DFT results

| compound | space group | case | functional | remark | result |
|---|---|---|---|---|---|
| KHg2 | Imma | uniaxial [100] strain of -2.4% | PBE | - | DOS near E_F (about ±0.2 eV) 0.494 states/eV per atom; elastic strain energy 0.600 meV atom⁻¹; axial stress under uniaxial loading (tensile positive) -0.196 GPa |
| Ti2NbMoS8 | C2/m | - | PBEsol | - | average volume per atom 18 A^3/atom |
| GaAlPSb | Pmm2 | - | MACE-MPA-0 (machine-learned potential) | - | minimum optical phonon frequency ω_min at the Γ point (imaginary modes negative) 82.37 1/cm |
| BiGaO2Te | I4mm | lattice fixed to that of BiInO2Te | HSE06 | - | calculated band gap 0.0 eV |
| Sc5Al3N8 | C2/m | - | PET-OMat-S (machine-learned potential) | - | Hill shear modulus 139.9 GPa; VRH-averaged elastic modulus E 342.9 GPa; VRH Poisson's ratio 0.225; longitudinal acoustic velocity (polycrystalline average) 9.740 km/s; transverse sound velocity v_t of the polycrystalline aggregate 5.800 km/s; elastic Debye temperature θ_D 875.1 K |
| VSiO4 | I41md | - | AM05 | - | calculated band gap 0.2 eV |
| TaW3Mo2N6 | P3m1 | -0.8% biaxial strain parallel to (0001) | r2SCAN | - | (0001) out-of-plane strain 0.559 % |
| GaSBr | Pmmn | - | SevenNet-0+D3(BJ) (machine-learned potential) | - | E_form -0.8 eV atom⁻¹ |
| CdRuPAs | R3m | - | PET-OMAD-S (machine-learned potential) | - | E_form 0.1 eV atom⁻¹ |
| Sn4ZnTe5 | I4/mmm | - | LAK | doubtful: it includes the strain energy of another functional's geometry | E_form -0.1 eV atom⁻¹ |
| V4AlS8 | F-43m | - | r2SCAN | - | DOS near E_F (about ±0.4 eV) 0.272 states/eV per atom; maximum spin magnetic moment on a single atom 1.277 Bohr magnetons |
| Ba2TiPbO6 | Amm2 | - | SevenNet-l3i5 (machine-learned potential) | - | average volume per atom 15 A^3/atom |
| Ga4Se3S | P3m1 | -2% biaxial strain parallel to (0001) | HSEsol | - | calculated band gap 1.9 eV |
| Pb2SSe | R-3m | - | PBEsol | - | average volume per atom 27 A^3/atom |
| Fe2CoPd | Cmcm | - | PET-OMat-S (machine-learned potential) | - | E_form 0.0 eV atom⁻¹ |
| Na2MgSe2 | Ibam | ε = +2.4% along [001], all other strain components zero | PBEsol | - | mean NN distance 2.693 angstrom; minimum first-shell distance around Se 2.576 angstrom; distance from selenium to the furthest atom in its first coordination sphere 3.393 angstrom |
| Cs2PbSnI6 | P4/m | - | PET-OMat-S (machine-learned potential) | - | C44 4.52 GPa |
| Cu4Zn | P-6m2 | under +5.4% shear between [0001] and [11-20] | vdW-DF-cx | - | calculated band gap 0.0 eV |
| HfW3N4 | Cmmm | - | PBEsol | doubtful: it includes the strain energy of another functional's geometry | E_form -0.5 eV atom⁻¹ |
| W2Mo2S7Se | P3m1 | - | SevenNet-l3i5+D3(BJ) (machine-learned potential) | without LO-TO splitting | top zone-centre optical mode 464 1/cm |
| rhombohedral Sb | - | uniaxial [11-20] strain of -2% | PBE | - | elastic strain energy 2.167 meV atom⁻¹; axial stress under uniaxial loading (tensile positive) -1.121 GPa |
| Li3Pb | Fm-3m | - | PBE | - | compression modulus 25 GPa |
| MgCu3O4 | P-43m | at 8 gigapascals | vdW-DF-cx | doubtful | average volume per atom 11 A^3/atom |
| NbHfO4 | Cmmm | - | PET-OMat-S (machine-learned potential) | without LO-TO splitting | top zone-centre optical mode 747 1/cm |